Calculated properties

HfZrO4 in Pc, complex of a native O interstitial and a Si-on-Hf substitution, polar orthorhombic phase, Hf and Zr in alternate (001) planes, charge +1, spin 1/2, about C1 symmetry, nucleus: O with 1 O at 1.31 Å and 1 Si at 1.83 Å, part of the defect and with the most spin by hybrid DFT (HSE06) (remark: this charge is never the stable one) => ¹⁷O A-tensor eigenvalue of smallest magnitude 46.6 MHz, ¹⁷O principal hyperfine coupling constant (middle by magnitude) 49.8 MHz, oxygen-17 hyperfine interaction tensor eigenvalue farthest from zero -256 MHz, A_iso^core(¹⁷O) 84.8 MHz
SiO2(101) (α-cristobalite, single SiOH: 4.9 nm⁻²), surface O atom (bonded to Si, and to Hf of the adsorbate; 0.3 Å below the adsorbate-free surface's top heavy atom) beside the adsorbed product of the step O-HfCl3* + Me2NNH2 → O-HfCl2(NHNMe2)* + HCl (earlier: HfCl4 binds at O-H and loses Cl as HCl), areal coverage of 0.61 per square nanometer by r²SCAN on r²SCAN+rVV10 geometries (remark: the product may have lower forms) => initial-state Bader charge of O (no core hole) -1.45 e, O Bader charge (core-hole state, incl. hole charge) -0.83 e
the first transition state in the aqueous cleavage of the Si-N bond of Si(NH2)2(OH)-N(SiH3)2 (a cluster model of silicon nitride) by HO2⁻ (keeping its O-O bond), 3 further explicit waters, etchant at 1 mol/L, associative path; at this point: Si-O forms by ωB97M-V/SMD//B3LYP-D4 => Wiberg bond order (WBO) of the silicon–nitrogen bond to the leaving group 0.69, intrinsic atomic orbital (IAO) charge on the Si center 1.73 e, leaving N atom charge (IAO) -1.33 e, WBI of the forming Si–O bond 0.13
*CH2OH → *CH2 + *OH on the Al-terminated (10-11) facet of Ni2Al3 by rev-vdW-DF2 (remark: not checked against measurements) => surface reaction energy ΔE, each adsorbate in its own cell -1.77 eV
initially bare Mo(100), then modified (added F: 7.6 per nm²), recoil ejection of MoF from the surface, kick along the outward normal to the group MoF as a whole with ligands that it shared with its neighbours, which has 9 Mo-Mo, 1 Mo-F and 1 F-Mo bonds to the surface and whose Mo lies 1.52 Å below the highest atom, 0.79 nm² cell at 0 K, one trajectory after a recoil of 8.575 eV by r²SCAN molecular dynamics => net restoring force F acting on the recoiling MoF at 15.12 fs 5.62 eV/Å, net restoring force F acting on the recoiling MoF at 32.21 fs 2.99 eV/Å, net restoring force F acting on the recoiling MoF at 51.55 fs 1.74 eV/Å, net restoring force F acting on the recoiling MoF at 74.42 fs 1.48 eV/Å, net restoring force F acting on the recoiling MoF at 100.57 fs 1.06 eV/Å, net restoring force F acting on the recoiling MoF at 129.99 fs 0.71 eV/Å
hydrogen-terminated silicon (111) with one Si-H bond per top-layer atom, etch step (*Si)3Si(OCH3) + HCl(g) → (*Si)2SiCl(OCH3) + *SiH (HCl breaking the Si-Si back bond), 1.15 nm² supercell by r²SCAN+rVV10 (remark: its k-points omit Γ, so the gap may be too wide) => energy of the highest occupied state of the initial slab, referenced to vacuum -4.88 eV, vacuum-aligned LUMO level of the starting slab -3.46 eV
reaction SiH2SiH2* → 2 SiH2* on Si-terminated Mo3Si(110) precovered with 4.4 Cl per nm², 1.35 nm² surface supercell by harmonic transition-state theory on rev-vdW-DF2 (remark: this method missed its lab check on clean surfaces' barriers; the barrier may be too high, as the path starts above the reactants' lowest state; no saddle was found on the path) => log10(kf/s⁻¹) at 200 °C 6.6, log10(kf/s⁻¹) at 300 °C 7.8, log10(kf/s⁻¹) at 400 °C 8.7, log10 of the reverse rate constant in s⁻¹ at 300 °C, per site at unit coverages 5.0
reaction Ir(MeCp)(chd)* → Ir(cyclo[CH2CHCHCHCHCH])(MeCp)* + H* on Ir(211) precovered with 5.5 H per nm², 1.82 nm² cell, chd: 1,3-cyclohexadiene by harmonic transition-state theory on r²SCAN+rVV10//rev-vdW-DF2 (remark: the same calculation in rev-vdW-DF2 missed its lab check on clean surfaces' barriers; an adsorbate's ring lies on the surface, and has nearly left its metal; may be too fast, as any rise to the separated fragments isn't counted) => log10(kf/s⁻¹) at 200 °C 8.5, log10(kf/s⁻¹) at 300 °C 9.3, log10(kf/s⁻¹) at 400 °C 9.8